First-principles data

HSE06 hybrid DFT predicts that the Br vacancy in LiCaYBr6 (P-31c) has a transition level above valence band (+1/0) of 4.27 eV, a transition level below conduction band (+1/0) of 0.95 eV, a transition level above valence band (0/-1) of 4.75 eV and a transition level below conduction band (0/-1) of 0.47 eV.

r2SCAN meta-GGA predicts that the (010) surface of YMg11Pd (C2/m) (ending in half a plane of Mg over 2 Mg and 2 Mg) has a surface energy of 0.85 J/m².